{"formula": "KLa2AgS4", "sg": "R3m", "xc": "r²SCAN", "V/N [Å³/atom]": 27.5}
{"formula": "potassium zirconate", "sg": "Cmcm", "xc": "r2SCAN+rVV10", "mass density [g/cc]": 3.41, "cohesive energy [eV per atom]": 5.45, "experiment": "K2ZrO3 (Pnma): density 3.3 g/cm³ (single crystal, X-ray density, X-ray diffraction)"}
{"formula": "Be2TeSe", "sg": "I-42d", "xc": "HSE06+D3", "magnetic moment per atom [Bohr magnetons per atom]": 0.00}
{"formula": "ThRe2B2", "sg": "Fddd", "xc": "r²SCAN", "mass density [g/cc]": 13.40, "formation energy with respect to competing phases [meV/atom]": 60, "cohesive energy [eV per atom]": 6.94, "electronic DOS g(E_F) [per eV per atom]": 0.64}
{"formula": "threefold vacancy beside Ti in HfO2 at Δμ(O) = −1.7 eV", "xc": "VASP (HSE06 single points, Freysoldt)", "thermal depth of the first trapped electron [eV]": 2.26, "effective Hubbard U of the defect [eV]": 0.222, "binding energy E_b [eV]": 0.456}
{"formula": "H in W with 200 ppm Zr at 280 °C and +0.8 GPa", "xc": "PBE with harmonic transition-state theory and trapping", "remark": "positive pressure is hydrostatic tension", "log10 of the apparent diffusion coefficient in m²/s": -8.576, "log₁₀[Φ/(mol m⁻¹ s⁻¹ Pa^(−1/2))]": -17.74}
{"formula": "sulfur-bridged dimer F–Si(NH)–S–Si–CN", "xc": "GGA-PBE", "energy cost of strain and steric crowding [eV per dimer]": 1.60, "ionization energy [eV]": 7.20}
{"formula": "LaY3(100) slab", "sg": "Pm-3m", "xc": "GGA-PBE", "surface energy σ [J/m²]": 0.88}
{"formula": "Sr3NdNi4", "sg": "R-3m", "xc": "r²SCAN", "remark": "4f levels left out", "computed band-gap energy [eV]": 0.00}
{"formula": "thiospinel CuNi2S4", "xc": "GGA-PBE", "mass density [g/cc]": 4.65, "cohesive energy [eV per atom]": 3.93, "electronic DOS g(E_F) [per eV per atom]": 0.64, "experiment": "density 4.76 g/cm³ (fletcherite)"}
{"formula": "CsRbSn2I5Cl", "sg": "Pmc21", "xc": "r²SCAN", "V/N [Å³/atom]": 43.9}
{"formula": "antiperovskite Lu3InN(100) slab", "sg": "Pm-3m", "xc": "r2SCAN+rVV10", "surface energy σ [J/m²]": 1.47}
{"formula": "Ag6TlPo4", "sg": "I4/mmm", "xc": "r²SCAN", "V/N [Å³/atom]": 28.0}
{"formula": "Ra5Nb2O9(O2)", "sg": "Cm", "xc": "r²SCAN", "formation energy per atom [eV per atom]": -2.84}
{"formula": "W2MoC3(11-20) slab", "sg": "R32", "xc": "RPBE", "ΔE_N (RPBE) [eV]": -0.92}
{"formula": "cadmium chloride", "sg": "R-3m", "xc": "a fit to the RPA's screening (on r2SCAN's bands)", "range-separation parameter μ [Å⁻¹]": 1.31}